Calculated properties

GGA-PBEsol predicts that Ga₃BaGe in I4mm has a volume of 22.3 Å³ per atom.

MACE-MPA-0 (machine-learned potential) gives Ir₆WNb in P6̄m2 (superlattice with 1/1 periodicity) a shear modulus (Hill average) of 190.9 GPa, a Young's modulus (Hill average) of 492.6 GPa, a highest zone-centre vibration of the computed cell of 199.7 cm⁻¹, a Poisson's ratio (Hill average) of 0.290, a longitudinal speed of sound in a polycrystal of 5.696 km/s and a transverse speed of sound in a polycrystal of 3.096 km/s.